DFT results

We ran r²SCAN+rVV10 on monoclinic Rb₃NaCe₂Te₆ (space group C2/m) and found that its Rb 4p orbital occupancy per atom is 6.0, its band center ε_4p − E_VBM of occupied Rb states is -10.65 eV, its Ce 5d orbital occupancy per atom is 2.1, its Ce 4f orbital occupancy per atom is 1.1, its band center ε_4f − E_VBM of occupied Ce states is -0.34 eV and its Te 5s orbital occupancy per atom is 1.7.
We ran r2SCAN on cubic Sr₂TiIrO₆ (space group Fm-3m) and found that its Ti 3d orbital occupancy per atom is 2.1, its occupied Ti 3d band center relative to the Fermi level is -4.82 eV, its Ir 5d orbital occupancy per atom is 6.6, its occupied Ir 5d band center relative to the Fermi level is -4.00 eV, its O 2p orbital occupancy per atom is 5.1 and its occupied O 2p band center relative to the Fermi level is -4.18 eV.
When FeSn4 (space group P4/mmm) is calculated with r2SCAN, the Fe 3d orbital occupancy per atom is 6.8, the occupied Fe 3d band center relative to the Fermi level is -2.98 eV, the Sn 5s orbital occupancy per atom is 1.5, the occupied Sn 5s band center relative to the Fermi level is -7.44 eV, the Sn 5p orbital occupancy per atom is 2.6 and the occupied Sn 5p band center relative to the Fermi level is -3.45 eV.
We ran r2SCAN on CsCl-type LaHg (space group Pm-3m) and found that its La 5d orbital occupancy per atom is 2.5, its occupied La 5d band center relative to the Fermi level is -1.65 eV, its La 4f orbital occupancy per atom is 0.2, its occupied La 4f band center relative to the Fermi level is -1.26 eV, its Hg 5d orbital occupancy per atom is 9.8 and its occupied Hg 5d band center relative to the Fermi level is -7.61 eV.
We ran r2SCAN on trigonal CsRb₃Zn₂H₈ (space group P-3m1) and found that its H 1s orbital occupancy per atom is 1.6 and its band center ε_1s − E_VBM of occupied H states is -1.21 eV.
When Pb2TiO4 (space group Pnma) is calculated with r2SCAN, the Pb 6s orbital occupancy per atom is 1.9, the band center ε_6s − E_VBM of occupied Pb states is -5.78 eV, the Pb 6p orbital occupancy per atom is 0.9, the band center ε_6p − E_VBM of occupied Pb states is -3.26 eV, the Ti 3d orbital occupancy per atom is 2.1 and the band center ε_3d − E_VBM of occupied Ti states is -2.91 eV.
We ran r2SCAN on monoclinic IrSbAs (space group P2₁/c) and found that its As 4s orbital occupancy per atom is 1.7, its band center ε_4s − E_VBM of occupied As states is -11.26 eV, its As 4p orbital occupancy per atom is 3.4 and its band center ε_4p − E_VBM of occupied As states is -3.70 eV.
When orthorhombic Li₈Sb₂Te (space group Immm) is calculated with r2SCAN, the Te 5p orbital occupancy per atom is 5.3 and the band center ε_5p − E_VBM of occupied Te states is -3.00 eV.
When gamma-GeSe (space group P63mc) is calculated with r²SCAN+rVV10, the Ge 4s orbital occupancy per atom is 1.6, the band center ε_4s − E_VBM of occupied Ge states is -8.66 eV, the Ge 4p orbital occupancy per atom is 2.2, the Se 4p orbital occupancy per atom is 4.3 and the band center ε_4p − E_VBM of occupied Se states is -4.23 eV.
When TiRuZn4 (space group F-43m) is calculated with r2SCAN, the Ti 3d orbital occupancy per atom is 3.1, the band center ε_3d − E_VBM of occupied Ti states is -2.03 eV, the Ru 4d orbital occupancy per atom is 7.8, the band center ε_4d − E_VBM of occupied Ru states is -2.17 eV, the Zn 3d orbital occupancy per atom is 9.9 and the band center ε_3d − E_VBM of occupied Zn states is -7.90 eV.
We ran r2SCAN on BaScF6 (space group R-3m) and found that its Ba 5p orbital occupancy per atom is 6.0, its occupied Ba 5p band center relative to the Fermi level is -8.14 eV, its Sc 3d orbital occupancy per atom is 1.0, its occupied Sc 3d band center relative to the Fermi level is -2.01 eV, its F 2p orbital occupancy per atom is 5.6 and its occupied F 2p band center relative to the Fermi level is -1.35 eV.
When rhombohedral VTe₂ (space group R3m) is calculated with r²SCAN+rVV10, the V 3d orbital occupancy per atom is 3.9, the occupied V 3d band center relative to the Fermi level is -1.80 eV, the Te 5s orbital occupancy per atom is 1.9, the occupied Te 5s band center relative to the Fermi level is -11.23 eV, the Te 5p orbital occupancy per atom is 4.3 and the occupied Te 5p band center relative to the Fermi level is -2.88 eV.
When cubic ZnCr₅Se₈ (space group F-43m) is calculated with r2SCAN, the Zn 3d orbital occupancy per atom is 10, the occupied Zn 3d band center relative to the Fermi level is -7.33 eV, the Cr 3d orbital occupancy per atom is 4.7, the occupied Cr 3d band center relative to the Fermi level is -2.32 eV, the Se 4p orbital occupancy per atom is 4.7 and the occupied Se 4p band center relative to the Fermi level is -3.25 eV.
We ran r2SCAN on tetragonal Hf₂CrNi (space group P4/mmm) and found that its Hf 5d orbital occupancy per atom is 3.1, its occupied Hf 5d band center relative to the Fermi level is -2.36 eV, its Cr 3d orbital occupancy per atom is 5.1, its occupied Cr 3d band center relative to the Fermi level is -1.82 eV, its Ni 3d orbital occupancy per atom is 8.8 and its occupied Ni 3d band center relative to the Fermi level is -2.37 eV.
When orthorhombic CaYZn₃ (space group Cmcm) is calculated with r2SCAN, the Y 4d orbital occupancy per atom is 2.6, the occupied Y 4d band center relative to the Fermi level is -1.81 eV, the Zn 3d orbital occupancy per atom is 10 and the occupied Zn 3d band center relative to the Fermi level is -7.23 eV.
When hexagonal Y₃IrPd₂Sn₃ (space group P-62m) is calculated with r2SCAN, the Sn 5s orbital occupancy per atom is 1.3, the occupied Sn 5s band center relative to the Fermi level is -7.72 eV, the Sn 5p orbital occupancy per atom is 2.9 and the occupied Sn 5p band center relative to the Fermi level is -2.77 eV.
When trigonal Mn₂Ni₃Al (space group P-3m1) is calculated with r2SCAN, the Mn 3d orbital occupancy per atom is 5.6, the occupied Mn 3d band center relative to the Fermi level is -3.07 eV, the Ni 3d orbital occupancy per atom is 8.8, the occupied Ni 3d band center relative to the Fermi level is -2.71 eV, the Al 3p orbital occupancy per atom is 2.8 and the occupied Al 3p band center relative to the Fermi level is -4.05 eV.
When monoclinic Ga₃Al₇ (space group C2/m) is calculated with r2SCAN, the Ga 4s orbital occupancy per atom is 1.1, the occupied Ga 4s band center relative to the Fermi level is -5.83 eV, the Ga 4p orbital occupancy per atom is 2.1, the occupied Ga 4p band center relative to the Fermi level is -4.47 eV, the Al 3p orbital occupancy per atom is 2.0 and the occupied Al 3p band center relative to the Fermi level is -4.73 eV.
We ran r2SCAN on ErNi4P2 (space group P42/mnm) and found that its Er 5d orbital occupancy per atom is 2.5, its Ni 3d orbital occupancy per atom is 8.8, its occupied Ni 3d band center relative to the Fermi level is -2.21 eV, its P 3p orbital occupancy per atom is 3.8 and its occupied P 3p band center relative to the Fermi level is -5.11 eV.
When orthorhombic Zr₆Ru₅Cu (space group Immm) is calculated with r2SCAN, the Zr 4d orbital occupancy per atom is 2.9, the occupied Zr 4d band center relative to the Fermi level is -2.73 eV, the Ru 4d orbital occupancy per atom is 7.4, the occupied Ru 4d band center relative to the Fermi level is -2.70 eV, the Cu 3d orbital occupancy per atom is 9.7 and the occupied Cu 3d band center relative to the Fermi level is -3.38 eV.
When La2Ni3Ga6 (space group P-62m) is calculated with r2SCAN, the La 5d orbital occupancy per atom is 2.2, the occupied La 5d band center relative to the Fermi level is -2.46 eV, the La 4f orbital occupancy per atom is 0.2, the occupied La 4f band center relative to the Fermi level is -1.50 eV, the Ni 3d orbital occupancy per atom is 8.9 and the occupied Ni 3d band center relative to the Fermi level is -1.71 eV.
When Na5CoF8 (space group Cmmm) is calculated with r²SCAN+U, the Co 3d orbital occupancy per atom is 6.6, the band center ε_3d − E_VBM of occupied Co states is -4.20 eV, the F 2p orbital occupancy per atom is 5.8 and the band center ε_2p − E_VBM of occupied F states is -1.57 eV.
We ran r²SCAN+rVV10 on monoclinic Hg₂GeI₆ (space group C2/m) and found that its Hg 5d orbital occupancy per atom is 10, its band center ε_5d − E_VBM of occupied Hg states is -6.40 eV, its Ge 4s orbital occupancy per atom is 2.0, its band center ε_4s − E_VBM of occupied Ge states is -6.55 eV, its Ge 4p orbital occupancy per atom is 1.9 and its I 5p orbital occupancy per atom is 5.3.
When orthorhombic Au₅Al₄ (space group Immm) is calculated with r2SCAN, the Au 5d orbital occupancy per atom is 9.6, the occupied Au 5d band center relative to the Fermi level is -5.57 eV, the Al 3p orbital occupancy per atom is 2.4 and the occupied Al 3p band center relative to the Fermi level is -4.82 eV.
We ran r2SCAN on cubic KBaIrH₆ (space group F-43m) and found that its H 1s orbital occupancy per atom is 1.3 and its band center ε_1s − E_VBM of occupied H states is -2.12 eV.
When triclinic C₂₈H₂₂CuN₄O₆ (space group P-1) is calculated with r²SCAN+rVV10, the C 2p orbital occupancy per atom is 2.7, the band center ε_2p − E_VBM of occupied C states is -5.38 eV, the O 2p orbital occupancy per atom is 4.6 and the band center ε_2p − E_VBM of occupied O states is -3.86 eV.
We ran r2SCAN on tetragonal Nb₃VW₄ (space group P4/mmm) and found that its Nb 4d orbital occupancy per atom is 4.3, its occupied Nb 4d band center relative to the Fermi level is -2.17 eV, its V 3d orbital occupancy per atom is 3.9, its occupied V 3d band center relative to the Fermi level is -1.51 eV, its W 5d orbital occupancy per atom is 5.0 and its occupied W 5d band center relative to the Fermi level is -2.04 eV.
When monoclinic C₈H₁₆MnN₆O₈ (space group P2₁/c) is calculated with r²SCAN+rVV10, the Mn 3d orbital occupancy per atom is 5.2, the band center ε_3d − E_VBM of occupied Mn states is -1.57 eV, the C 2p orbital occupancy per atom is 2.4, the band center ε_2p − E_VBM of occupied C states is -6.56 eV, the O 2p orbital occupancy per atom is 5.0 and the band center ε_2p − E_VBM of occupied O states is -5.37 eV.
We ran r²SCAN+rVV10 on Ba5GaAt5 (space group C2/m) and found that its Ba 5p orbital occupancy per atom is 5.9, its occupied Ba 5p band center relative to the Fermi level is -14.85 eV, its Ga 4s orbital occupancy per atom is 1.6, its occupied Ga 4s band center relative to the Fermi level is -4.99 eV, its Ga 4p orbital occupancy per atom is 4.0 and its occupied Ga 4p band center relative to the Fermi level is -0.38 eV.
We ran r²SCAN+U on rhombohedral Sr₇CaCoFe₇O₂₄ (space group R3m) and found that its Co 3d orbital occupancy per atom is 6.9, its occupied Co 3d band center relative to the Fermi level is -3.70 eV, its Fe 3d orbital occupancy per atom is 5.6, its occupied Fe 3d band center relative to the Fermi level is -5.97 eV, its O 2p orbital occupancy per atom is 5.1 and its occupied O 2p band center relative to the Fermi level is -2.56 eV.
We ran r2SCAN on TbPd2Ge2 (space group I4/mmm) and found that its Tb 5d orbital occupancy per atom is 2.0, its occupied Tb 5d band center relative to the Fermi level is -2.50 eV, its Pd 4d orbital occupancy per atom is 9.3, its occupied Pd 4d band center relative to the Fermi level is -3.58 eV, its Ge 4s orbital occupancy per atom is 1.3 and its occupied Ge 4s band center relative to the Fermi level is -9.35 eV.
When La2Mg4RhAg (space group Amm2) is calculated with r2SCAN, the Ag 4d orbital occupancy per atom is 9.8 and the occupied Ag 4d band center relative to the Fermi level is -5.51 eV.